DFT-HSE06 gives S on a lattice site (S<sub>Si</sub>) in diamond cubic Si (Fd-3m, cubic) (charge +1, spin 1/2, about C3v symmetry, nucleus: Si with 3 Si at 2.35 Å and 1 S at 2.42 Å, 3.97 Å from the atom with the most spin) (remark: the isotropic part lacks core polarization) a smallest-magnitude principal value of the ²⁹Si hyperfine tensor of -9.22 MHz, a median-magnitude eigenvalue of A(²⁹Si) of -9.22 MHz and a silicon-29 hyperfine interaction along the principal axis of strongest coupling of -40.4 MHz.